Calculated properties

Compound; Symmetry; Case; Method; Remark; Result
TaSi2; P6222; C40 structure, in tension along [0001], other stresses relaxed; DFT-r2SCAN; -; "lowest phonon frequency (over a small supercell's wavevectors without the translations, negative if imaginary, at 10% tensile strain) 2.85 THz; lowest phonon frequency (over a small supercell's wavevectors without the translations, negative if imaginary, at 15% tensile strain) 1.69 THz"
CH₄/H₂S-precovered zinc-blende ZnS(110) (one H₂S per top Zn, 33% split into SH and H); -; associative (non-dissociative) adsorption at 0.82 nm⁻²; r²SCAN+rVV10; not checked against measurements; adsorption energy (negative if bound) -0.18 eV
GaP; -; (V_P–N_P) defect complex, charge +1, C1 symmetry, local vibrational mode: the 2nd highest of 3; DFT-r2SCAN; -; "harmonic wavenumber 466 cm-1; harmonic wavenumber (64-site cell, one k-point) 463 cm-1; harmonic wavenumber (¹⁵N in place of ¹⁴N at the defect's N) 452 cm-1"
single Mg adatom at a densely packed step edge of Nb(110); -; -; RPBE; "the same calculation in r2SCAN+rVV10 missed its lab check on metal adatoms; the slab's magnetism may be an artefact"; adsorption energy at the step's foot, from the free atom (negative if bound) -1.942 eV
homogeneous gas-phase protolytic reaction between SiCl₂(NH₂)₂ and NH₃ producing SiCl(NH₂)₃ and HCl; -; -; r²SCAN-D4//ωB97X-D3(BJ); "the same calculation in ωB97M-V missed its lab check on activation energies; the saddle lies below the separated products"; activation enthalpy at 298 K (from separated reactants, singlet path) -7.1 kJ/mol
Ru(0001) with hcp-site O at one-quarter-monolayer coverage in a (2×2) arrangement; -; band of the Ru-C stretch of CH3 bonded to Ru (one mode per cell) at the reacting site after the step InMe3 → InMe2* + Me*, 1.0 nm² supercell; r²SCAN+rVV10; "not checked against measurements; the product may have lower forms"; infrared intensity (per cell, field normal to the surface) 2.0 km/mol
Si(100)-(2×1), with one NH2 and one H on each dimer, and every NH2 on the same side of the row; -; "surface Si atom (bonded to N and 2 Si, and to F of the adsorbate; 1.6 Å below the adsorbate-free surface's top heavy atom) beside reacted XeF2 (split into Xe (with no bond to the surface) and 2 × F (on Si)), coverage 0.85 per nm²"; r²SCAN+rVV10; other products may be lower; "bond length Si-N 1.70 Å; bond length Si-Si 2.34 Å; bond length Si-F (to the adsorbate) 1.63 Å"
IrAl; Pm3̄m, #221; Au diffusing by the vacancy mechanism, Al-site substitutional–vacancy pair, vacancy also on the Al site; optB86b-vdW on r²SCAN geometries; "not checked against measurements; may not be converged with the cell's size"; solute-vacancy binding energy (positive if they attract) -0.21 eV